Within PBEsol+SOC, Pr2Mn4Si3Ge (space group No. 38) is found to have a highest atom-resolved orbital moment mL in absolute value of 1.466 μ_B.
Within rev-vdW-DF2+SOC, CuAu-I-type PtMn is found to have a highest atom-resolved orbital moment mL in absolute value of 0.037 μ_B.
Within PBEsol+U+SOC, EuC2 (space group No. 139) (+3% biaxial strain in the (001) plane) is found to have a highest atom-resolved orbital moment mL in absolute value of 0.026 μ_B.
Within PBEsol+SOC, Re2CoSn3 (space group No. 65) (on the lattice of Mn2CoSn3) is found to have a highest atom-resolved orbital moment mL in absolute value of 0.141 μ_B.